Simulation summary

a Ga dangling bond (backed by three N) with added H near the interface of SiO2 on the polar faces of Al0.25Ga0.75N (in Al₀.₂₅Ga₀.₇₅N, 0.5 Å from the metal-polar Al₀.₂₅Ga₀.₇₅N(0001)/SiO₂ interface (no. 1)) was studied in hybrid DFT (HSE06) (remark: one site in one model; shallow levels aren't counted; a lower structure may be missing; the passivant doesn't stay bonded at the defect; the defect moves or rebonds away from this site), where its stable charge with the Fermi level at the VBM of Al0.25Ga0.75N equals 2 e and its stable charge with the Fermi level at the CBM of Al0.25Ga0.75N equals 0.00 e.
Within TASK, interstitial hydrogen close to the interface between Al₂O₃ and Al₀.₂₅Ga₀.₇₅N(0001) (4.6 Å into the Al0.25Ga0.75N from interface 1, the Ga face, (0001), of Al0.25Ga0.75N against Al2O3, bonded to 1 N at charge +1, bonded to 1 Al + 2 Ga at charge -1) (remark: one site in one model; shallow levels aren't counted; its depth differs with its charge) is found to have a stable charge with the Fermi level at the VBM of Al0.25Ga0.75N of 1 e and a stable charge with the Fermi level at the CBM of Al0.25Ga0.75N of -1 e.